ωB97M-V//r2SCAN+rVV10 gives H2O adsorbed on a full inhibitor layer of butylphosphonic acid (bound by BuPO3H2 + OH* → PC4H10O3* + H2O; 5.4 per nm²) on amorphous Al2O3 with 7.2×10¹⁴ OH/cm² (surface cell area 1.11 nm²) (remark: r2SCAN+rVV10 missed its lab check on layers' densities and losses; one patch of a glass that a learned potential made; the reference surface relaxed to a lower form; the slab has a lower form) a molecular adsorption energy (negative if bound) of -0.43 eV.
transition-state theory on r2SCAN+rVV10 gives the reaction C2H6ClSi* → CH3* + CH3ClSi* at a full inhibitor layer of dichlorodimethylsilane (bound by SiMe2Cl2 → SiC2H6Cl* + Cl*; 1.7 per nm²) on TiN (100), bare (surface cell area 1.78 nm²) (remark: this method missed its lab check on layers' densities and losses; the products may lie far above their lowest places; with estimated vibrations) a log10 of the reverse rate constant in s⁻¹ (250 °C) of 8.9.